amorphous SiO2 with 4.1 OH per nm², reaction Ru(dmbd)(CO)3 → Ru(dmbd)(CO)2* + CO (Ru(dmbd)(CO)3 = tricarbonyl(2,3-dimethylbutadiene)ruthenium) at a full inhibitor layer of butylphosphonic acid (bound by BuPO3H2 + OH* → PC4H10O3* + H2O; 3.4 per nm²), less one molecule per cell,, 1.45 nm² cell by r²SCAN+rVV10 (remark: not checked against measurements; from a constrained structure, not a true saddle; one patch of a glass that a learned potential made; the constraint may raise the top; the slab has a lower form; the true top may be higher) -> transition-state energy (relative to the separated reactants) 2.11 eV, activation barrier (from the adsorbed state) 2.93 eV